First-principles data

Formula	Space group	System	Functional	Strain energy per atom [meV/atom]	Uniaxial stress (tension positive) [GPa]
ZnGeN2	P3m1, trigonal	under uniaxial strain of +2.4% in the [11-20] direction, other dimensions fixed	DFT (LDA)	5.478	6.283